r2SCAN+SOC predicts that a (11$\bar{2}$0) slab of rhombohedral RuLa$_{2}$Si (space group R3m, rhombohedral) (film thickness 6.3 Å) has a vacuum work function of 2.9 eV. optB88-vdW predicts that the (110) surface of NbPd2 (space group I4/mmm) (7.1 Å film) has a vacuum work function of 4.9 eV. PBEsol gives a (110) slab of tetragonal Zn$_{3}$YCa$_{2}$ (space group P4/mmm, tetragonal) (film thickness 7.6 Å) a vacuum work function of 3.3 eV. r2SCAN gives a (100) film of CoScC$_{2}$ (~12 Å thick, outermost Co replaced by Fe) (remark: doubtful) a vacuum work function of 3.8 eV. PBEsol gives a (110) slab of tetragonal InZnZr$_{2}$ (space group P4/mmm, tetragonal) (film thickness 8.6 Å) a vacuum work function of 3.9 eV. HISS predicts that a (100) slab of orthorhombic Ti$_{5}$Si (space group Cmmm, orthorhombic) (film thickness 3.9 Å) has a vacuum work function of 3.7 eV. SG4 predicts that a (11$\bar{2}$0) slab of rhombohedral NbTaTi$_{2}$C$_{3}$ (space group R3m, rhombohedral) (film thickness 7.7 Å) has a vacuum work function of 3.4 eV. r2SCAN+SOC predicts that a (110) slab of tetragonal GaBa$_{5}$ (space group P4/mmm, tetragonal) (film thickness 8.8 Å) has a vacuum work function of 2.4 eV. r2SCAN gives a (0001) slab of hexagonal Bi$_{2}$In$_{2}$Ca (space group P6$_{3}$/mmc, hexagonal) (film thickness 9.2 Å) a vacuum work function of 4.1 eV. HSE12s gives a (100) slab of tetragonal Pt$_{3}$Rh (space group I4/mmm, tetragonal) (film thickness 5.8 Å) a vacuum work function of 5.6 eV. HSE06 predicts that a (10$\bar{1}$1) slab of rhombohedral NiIr$_{4}$ (space group R$\bar{3}$m, rhombohedral) (film thickness 7.0 Å) has a vacuum work function of 5.2 eV. r2SCAN+rVV10 predicts that a (110) slab of tetragonal Ni$_{2}$PdTi$_{3}$ (space group P4/mmm, tetragonal) (film thickness 7.9 Å) has a vacuum work function of 4.2 eV. vdW-DF3-opt1 gives a (010) film of AlGa$_{2}$Ru$_{3}$ (around 13 Å thick, {110} surface in the parent cubic setting, substitutional In on the outermost Ga sites) a vacuum work function of 4.6 eV. rev-vdW-DF2+SOC predicts that a sheet of AgP$_{2}$VS$_{6}$ (remark: not the ground state) has a vacuum work function of 5.6 eV. HISS predicts that a (10$\bar{1}$1) slab of rhombohedral Zn$_{7}$Ta$_{6}$ (space group R$\bar{3}$m, rhombohedral) (film thickness 8.5 Å) has a vacuum work function of 4.1 eV. PBEsol predicts that a (010) film of ZnNi$_{2}$Sc$_{2}$ (~8 Å thick, indexed on the ordered crystal's axes, outermost Ni replaced by Ir) has a vacuum work function of 4.0 eV. r2SCAN+SOC predicts that the (110) surface of Ti5Ru4Ga (space group P4/mmm) (8.7 Å film) has a vacuum work function of 4.6 eV. HSE06 predicts that a (110) slab of cubic InAgPdHf (space group F$\bar{4}$3m, cubic) (film thickness 9.3 Å) has a vacuum work function of 4.4 eV. r2SCAN predicts that a (100) film of CuAg$_{2}$Mg (thickness ≈ 10 Å, indexed as {110} in the underlying tetragonal cell) has a vacuum work function of 4.0 eV. TASK predicts that the (110) surface of TaRuCoZn (space group F-43m) (16.9 Å film) has a vacuum work function of 4.3 eV. HISS+SOC gives a (100) slab of orthorhombic AlPt$_{2}$Sc$_{3}$ (space group Immm, orthorhombic) (film thickness 7.1 Å) a vacuum work function of 3.5 eV. optB86b-vdW predicts that a (11$\bar{2}$0) slab of rhombohedral InZrSeS (space group R3m, rhombohedral) (film thickness 7.2 Å) has a vacuum work function of 4.3 eV. HSE06 predicts that a (100) slab of monoclinic Al$_{3}$Pt$_{2}$Sr$_{2}$ (space group C2/m, monoclinic) (film thickness 4.9 Å) (remark: doubtful) has a vacuum work function of 2.3 eV. PBEsol predicts that a (010) slab of monoclinic W$_{3}$Nb$_{4}$ (space group Cm, monoclinic) (film thickness 6.4 Å) has a vacuum work function of 4.0 eV.